DFT results

Q: What does LDA give for TaNbAs2P2 in No. 8 (remark: doubtful: it includes the strain energy of another functional's geometry)?
A: The mixing energy relative to NbAsP and TaAsP in the Cm structure is -1.576 meV per atom.